Calculated properties

Mg on Si's site next to N on O's site in α-quartz SiO2 in P3221 (charge +2, spin 1/2, about C1 symmetry, nucleus: O with 2 Si at 1.60 to 1.63 Å, 3.7 Å from the atom with the most spin) was studied in r2SCAN on HSE06 geometries, where its eQV_zz/h at the ¹⁷O nucleus equals -5.31 MHz and its Voronoi atomic spin population ρ equals 0.001 electrons.

An O self-interstitial (O_i) in baddeleyite-type hafnia (charge +1, spin 1/2, about C1 symmetry, nucleus: O with 3 Hf at 2.05 to 2.13 Å and 1 O at 2.30 Å, 2.3 Å from the atom with the most spin) was studied in r2SCAN on HSE06 geometries, where its eQV_zz/h at the ¹⁷O nucleus equals 1.10 MHz and its Voronoi atomic spin population ρ equals 0.110 electrons.